Simulation summary

## AgAlCoTi in P4mm, no. 99, under biaxial strain of -2.4% in the (001) plane
MACE-MPA-0 (machine-learned potential) results
strain-induced change in total energy: 8.232 meV atom⁻¹
mean in-plane stress (negative in compression): -3.832 GPa

## Al2InSb3 in P3m1, no. 156
PET-OMAD-S (machine-learned potential) results
bulk modulus B: 46 GPa

## zinc chloride (ZnCl2), two-dimensional structure
GGA-PBEsol results
conduction-band effective mass: 0.43 m₀

## AlGaNP in R3m, no. 160
LDA results
bulk modulus B: 115 GPa